Calculated properties

When Sr3Bi2Se6 [R-3m] (under uniaxial strain of -1% in the [1-100] direction) is calculated with r²SCAN+D3(BJ), the E_strained − E_unstrained is 0.577 meV/atom and the σ_uniaxial (tensile > 0) is -0.619 GPa.
We ran SevenNet-0 (machine-learned potential) on L21 NbRu2Al (under uniaxial strain of +1.6% in the [001] direction) and found that its E_strained − E_unstrained is 1.595 meV/atom and its σ_uniaxial (tensile > 0) is 2.129 GPa.
When B-V2O5 [C2/c] (+3% [001]/[010] shear strain) is calculated with N12, the E_strained − E_unstrained is 0.972 meV/atom and the tangential stress is 1.000 GPa.
When VAu4 [I4/mmm] (under biaxial strain of +3% in the (001) plane) is calculated with MACE-MPA-0 (machine-learned potential), the E_strained − E_unstrained is 8.470 meV/atom and the average in-plane stress (tensile positive) is 2.325 GPa.